Computed values

Calculations on the elementary step Al(CH$_3$CH(CH$_2$)CH$_3$)3Cl* + TaCl$_4$* → Al(CH$_3$CH(CH$_2$)CH$_3$)2Cl* + Ta(CH$_3$CH(CH$_2$)CH$_3$)Cl$_4$* on the Al termination of Al$_3$Ta(110) with RPBE//rev-vdW-DF2 (remark: this method puts whole depositions too far uphill; the program warned about an electronic state; a pose with a barely broken bond is lower) yield a reaction energy (each species adsorbed separately) of 0.65 eV.
With optB88-vdW//rev-vdW-DF2, we obtain for the reaction Rh(Me-amd)(CO)2* → Rh(CH3NC(CH2)NCH3)(CO)2* + H* on Si-terminated MnP-type RhSi(011) (axes b < a < c) (Me-amd: N,N'-dimethylacetamidinate) (remark: this method puts whole depositions too far uphill) a reaction energy (each species adsorbed separately) of 0.12 eV.
With r2SCAN+rVV10, we obtain for the reaction O-[C3H9Si]* + MoCl5 → O-MoCl4* + [C3H9Si]Cl at a full inhibitor layer of (dimethylamino)trimethylsilane (bound by SiMe3(NMe2) + H* → SiC3H9* + C2H7N; 2.5 per nm²) on a-HfO$_2$ (6.7 OH/nm²) (1.19 nm² cell) (remark: not checked against measurements; one patch of a glass that a learned potential made; other bonds change too) a reaction energy (from the separated reactants to the adsorbed products) of -1.52 eV and a reaction energy (from the separated reactants to the separated products) of -1.03 eV.
Calculations on the reaction CH3C* → CH3* + C* on Si-terminated ZrSi2(021) (axes c < a < b) with optB88-vdW//rev-vdW-DF2 (remark: not checked against measurements) yield a reaction energy (each species adsorbed separately) of -0.51 eV.
With optB88-vdW//r2SCAN+rVV10, we obtain for the reaction MoO2Br2 → MoO2Br* + Br* at a full inhibitor layer of acetic acid (bound by AcOH → C2H3O* + O* + ½ H2; 3.9 per nm²), less one molecule per cell, on clean molybdenum (110) surface (1.54 nm² cell) (remark: not checked against measurements) a reaction energy (from the separated reactants to the adsorbed products) of -2.96 eV.
Calculations on the reaction SiF2* → SiF* + F* on Si-terminated CoSi2(111) with optB88-vdW//rev-vdW-DF2 (remark: not checked against measurements) yield a reaction energy (each species adsorbed separately) of 0.40 eV.
Calculations on H transfer from adsorbed N$_2$H$_4$ to adsorbed acac, giving Hacac* + NH$_2$NH*, on Ru(10-11) (Hacac: acetylacetone (enol), acac: acetylacetonate) with optB88-vdW//rev-vdW-DF2 (remark: not checked against measurements) yield a reaction energy (each species adsorbed separately) of -0.03 eV.
With HSE06-D3(BJ)//r2SCAN+rVV10, we obtain for the reaction C3H9OSi* + H2 → C3H10OSi + H* at a full inhibitor layer of (dimethylamino)trimethylsilane (bound by SiMe3(NMe2) + H* → SiC3H9* + C2H7N; 2.8 per nm²) on Cu$_2$O(100) surface bearing 5.6 bridging OH groups per nm², representing the native oxide of copper (1.43 nm² cell) (remark: r2SCAN+rVV10 missed its lab check on layers' densities and losses) a reaction energy (from the separated reactants to the separated products) of 0.63 eV.
With ωB97M-V//r2SCAN+rVV10, we obtain for the etch step (*Si)2(*SiH)SiH + H2O2(g) → (*Si)2(*SiH)Si(OH) + H2O(g) (H2O2 replacing H) on Si(100)-(2×1) surface with every surface dimer terminated by one H per atom (1.18 nm² cell) (remark: not checked against measurements) a reaction energy (from the separated reactants to the separated products) of -4.26 eV.
With HSE06-D3(BJ)//r2SCAN+rVV10, we obtain for the reaction N-H* + Ru(tmm)(CO)3 → N-Ru(CO)3(tmm·H)* (Ru(tmm)(CO)3 = tricarbonyl(trimethylenemethane)ruthenium) at a full inhibitor layer of HCOOH (bound by HCOOH + NH2* → CHO2* + NH3; 4.3 per nm²), less one molecule per cell, on a-Si$_3$N$_4$ with an areal density of 4.3 per nm² for NH$_2$ and 4.3 per nm² for NH (1.16 nm² cell) (remark: not checked against measurements; its edge-sharing tetrahedra may be unusually reactive; one patch of a glass that a learned potential made; the slab has a lower form) a reaction energy (from the separated reactants to the adsorbed products) of -0.07 eV.
With r2SCAN+rVV10//rev-vdW-DF2, we obtain for Mo(NH$_3$)F$_3$(ad) → Mo(NH$_2$)F$_3$(ad) + H(ad) on β-Mo$_2$N(001) (Mo/N-terminated) (remark: this method puts whole depositions too far uphill; may include the slab's own magnetism) a reaction energy (each species adsorbed separately) of -1.26 eV.
Calculations on the reaction [C5H7O2]* + MoOCl4 → Cl* + [C5H7O2]MoOCl3* at a full inhibitor layer of acetylacetone (enol) (bound by Hacac + OH* → C5H7O2* + H2O; 3.6 per nm²) on a-Al$_2$O$_3$ (7.2 OH/nm²) (1.11 nm² cell) with optB88-vdW//r2SCAN+rVV10 (remark: not checked against measurements; a product has no bond to the surface, and might desorb; one patch of a glass that a learned potential made; the slab has a lower form) yield a reaction energy (from the separated reactants to the adsorbed products) of -1.29 eV.
With rev-vdW-DF2, we obtain for the MoSi$_2$(10-11) surface reaction CH$_3$C(CH)CH$_2$* → CH$_3$C(CH)CH* + H* (hexagonal crystal structure, Si-terminated slab) (remark: not checked against measurements) a reaction energy (each species adsorbed separately) of -0.48 eV.
With r2SCAN+rVV10//rev-vdW-DF2, we obtain for CH$_2$C(CH$_2$)NC(CH$_3$)NC(CH$_2$)CH$_2$(ads) → CH$_2$C(CH)NC(CH$_3$)NC(CH$_2$)CH$_2$(ads) + H(ads) on Ni-terminated δ-Ni$_2$Si(100) (axes b < a < c) (remark: not checked against measurements) a reaction energy (each species adsorbed separately) of 0.54 eV.
With r2SCAN+rVV10//rev-vdW-DF2, we obtain for CH$_3$NH* dissociation to CH$_2$NH* and H* on NiSi(010) with mixed Ni/Si termination (indexed with b < a < c) (remark: not checked against measurements) a reaction energy (each species adsorbed separately) of -0.55 eV.
Calculations on the surface reaction hfac(ads) + N$_2$H$_4$(ads) → Hhfac(ads) + NH$_2$NH(ads) on Cu(111) (Hhfac: hexafluoroacetylacetone (enol), hfac: hexafluoroacetylacetonate) with RPBE//rev-vdW-DF2 (remark: not checked against measurements) yield a reaction energy (each species adsorbed separately) of 0.04 eV.
Calculations on the reaction GeH4 → GeH3* + H* on Si$_{0.5}$Ge$_{0.5}$(100)-(2×1):Cl (1 Cl per dimer atom) (1.22 nm² cell) with ωB97M-V//r2SCAN+rVV10 (remark: not checked against measurements; one random arrangement of the alloy) yield a reaction energy (from the separated reactants to the adsorbed products) of 0.22 eV.
With optB88-vdW//rev-vdW-DF2, we obtain for MoF* dissociation to Mo* and F* on the Si-terminated Mo$_3$Si(110) surface (remark: this method puts whole depositions too far uphill) a reaction energy (each species adsorbed separately) of 0.44 eV.
With rev-vdW-DF2, we obtain for the reaction CH3C(O)2CHC(CH2)O* → CH3C(O)2CC(CH2)O* + H* on Rh(211) (remark: not checked against measurements) a reaction energy (each species adsorbed separately) of 0.02 eV.
With r2SCAN+rVV10//rev-vdW-DF2, we obtain for the reaction H2O* + I* → HI* + OH* on Al-terminated Al3Ti(110) (remark: not checked against measurements) a reaction energy (each species adsorbed separately) of 0.60 eV.
With r2SCAN+rVV10, we obtain for the reaction MoO2Cl* + H2 → MoHO2* + HCl on TiN(111), with a full layer of O in the places of the next N, and H on one O in three, carrying the product of O-H* + MoO2Cl2 → O-MoO2Cl* + HCl (0.93 nm² cell) (remark: not checked against measurements) a reaction energy (from the separated reactants to the separated products) of 1.40 eV.
With r2SCAN+rVV10//rev-vdW-DF2, we obtain for the reaction CH3CH(CH3)NC(CH2)NCH(CH3)CH3* → CH3CH(CH3)NCCH2* + CH3CH(CH3)N* on Si-terminated NiSi2(111) (remark: not checked against measurements) a reaction energy (each species adsorbed separately) of 0.76 eV.
Calculations on the reaction O-H* + HfCp2Me2 → O-Hf(C5H5)Me2* + CpH (HfCp2Me2 = bis(cyclopentadienyl)dimethylhafnium) on methylated a-SiO$_2$ (SiOCH model) with 2.8 Si-CH$_3$ and 1.4 OH per nm² (1.45 nm² cell) with ωB97M-V//r2SCAN+rVV10 (remark: not checked against measurements; one patch of a glass that a learned potential made; the slab may have a lower form) yield a reaction energy (from the separated reactants to the adsorbed products) of -0.90 eV, a reaction energy (from the separated reactants to the separated products) of -0.37 eV and a desorption energy of the gaseous product of 0.53 eV.
With rev-vdW-DF2, we obtain for the reaction Ir(cyclo[CCH2CH2CHCHCH2CH2CH])(MeCp)* → Ir(MeCp)* + cyclo[CCH2CH2CHCHCH2CH2CH]* on Ir(111) (remark: this method puts whole depositions too far uphill) a reaction energy (each species adsorbed separately) of 0.08 eV.